Computed values

Crystal & Method & Remark & log10(k_d/s⁻¹) for desorption at 200 °C & log10(k_d/s⁻¹) for desorption at 300 °C & log10(k_d/s⁻¹) for desorption at 400 °C \\
\hline
SiH₃OC(CH₃)(CHC(CH₃)(O)) adsorbate on Mo(321) & detailed balance with unit sticking on optB88-vdW//rev-vdW-DF2 & the same calculation in rev-vdW-DF2 missed its lab check on binding energies; a lower, chelated state may have been missed; some starts fell apart, so it may be short-lived & -23.3 & -15.7 & -10.4 \\